First-principles data

Within r2SCAN+D3(BJ)-ATM, Sc2ZnTiO6 (space group R-3) is found to have a reciprocal of the direction-averaged inverse hole effective mass of 1.095 m_e.